1. C₁₅H₁₄Br₂O₄ (space group No. 2): r2SCAN+rVV10 shifted to the HSE06 gap refractive index at long wavelengths 1.82, electronic permittivity 3.31, refractive index at 589 nm 1.90, birefringence at long wavelengths 0.389, birefringence at 589 nm 0.521, Abbe number 11
2. RbYCuBr5 (space group C2/c): r2SCAN+rVV10 shifted to the HSE06 gap refractive index at long wavelengths 1.83, electronic permittivity 3.34, refractive index at 589 nm 1.88, birefringence at long wavelengths 0.040, birefringence at 589 nm 0.053, Abbe number 22
3. Rb2SrSnO4 (space group I-4): r2SCAN shifted to the HSE06 gap refractive index at long wavelengths 1.68, electronic permittivity 2.84, refractive index at 589 nm 1.72, birefringence at long wavelengths 0.027, birefringence at 589 nm 0.027, Abbe number 31
4. Gd₃GaS₆ (space group No. 36): r2SCAN shifted to the HSE06 gap refractive index at long wavelengths 2.44, electronic permittivity 5.96, refractive index at 589 nm 2.58, birefringence at long wavelengths 0.053, birefringence at 589 nm 0.063, Abbe number 14
5. AgInCr₂O₈·2H₂O (space group No. 2): r2SCAN shifted to the HSE06 gap refractive index at long wavelengths 2.07, electronic permittivity 4.30, refractive index at 589 nm 2.19, birefringence at long wavelengths 0.093, birefringence at 589 nm 0.144, Abbe number 9.8
6. CsRbUO₄ (space group No. 107): r2SCAN shifted to the HSE06 gap+SOC refractive index at long wavelengths 1.86, electronic permittivity 3.47, refractive index at 589 nm 1.90, birefringence at long wavelengths 0.018, birefringence at 589 nm 0.001, Abbe number 27
7. ZnCr₂VO₆ (space group No. 1): r2SCAN+U shifted to the HSE06 gap refractive index at long wavelengths 2.30, electronic permittivity 5.28, refractive index at 589 nm 2.41, birefringence at long wavelengths 0.119, birefringence at 589 nm 0.143, onset of direct absorption at 1 per μm 2.64 eV
8. Hg2GeTe4 (space group I-4): r2SCAN shifted to the HSE06 gap+SOC refractive index at long wavelengths 3.62, electronic permittivity 13.1, refractive index at 589 nm 3.95, birefringence at long wavelengths 0.096, birefringence at 589 nm 0.079, onset of direct absorption at 1 per μm 0.55 eV
9. C₇H₄BClF₃KO (space group No. 14): r2SCAN+rVV10 shifted to the HSE06 gap refractive index at long wavelengths 1.67, electronic permittivity 2.79, refractive index at 589 nm 1.71, birefringence at long wavelengths 0.288, birefringence at 589 nm 0.328, Abbe number 23
10. K₂AgFeF₆ (space group No. 225): r2SCAN+U shifted to the HSE06 gap refractive index at long wavelengths 1.55, electronic permittivity 2.42, refractive index at 589 nm 1.58, Abbe number 24, onset of direct absorption at 1 per μm 4.22 eV, theoretical onset above band gap 0.92 eV
11. weberite-type La₃TaO₇: r2SCAN shifted to the HSE06 gap refractive index at long wavelengths 2.05, electronic permittivity 4.20, refractive index at 589 nm 2.09, birefringence at long wavelengths 0.021, birefringence at 589 nm 0.023, Abbe number 36
12. Cu₂ZrSe₂S (space group No. 12): r2SCAN shifted to the HSE06 gap refractive index at long wavelengths 3.06, electronic permittivity 9.39, refractive index at 589 nm 3.54, birefringence at long wavelengths 0.175, birefringence at 589 nm 0.322, onset of direct absorption at 1 per μm 1.44 eV